Calculated properties

* unsupported 6-cation-layer ZrO2 (110) slab cleaved from the tetragonal P42/nmc phase, Miller indices based on a 3.6 × 3.6 × 5.2 Å unit cell, each surface carrying 2 extra O in peroxide form per 26 Å² cell: r²SCAN+rVV10 (remark: not checked against measurements; it may have no barrier to the lower form; only metastable) surface energy (mean of both faces, relative to the crystal and free O2 at 0 K) 1.9 J/m², energy relative to the bulk monoclinic (P21/c) phase and free O2 at 0 K 596.4 meV per cation, energy above the lowest structure found for this film 16 meV per cation, magnitude of the difference between its faces' vacuum levels 0.01 eV
* freestanding (211)-oriented antipolar Pbca Hf0.5Zr0.5O2 thin film with a thickness of 5 cation layers, orientation given for a 10.0 Å × 5.2 Å × 5.1 Å cell, alternating hafnium and zirconium planes, biaxial strain ε = -3%, bare surfaces: LDA on r²SCAN+rVV10 geometries (remark: not checked against measurements) surface energy (mean of both faces, relative to the equally strained crystal) 1.3 J/m², energy relative to the bulk monoclinic (P21/c) phase without strain 419.6 meV per cation, energy of the equally strained crystal that it was cut from relative to the bulk monoclinic (P21/c) phase without strain 64.8 meV per cation, magnitude of the difference between its faces' vacuum levels 0.61 eV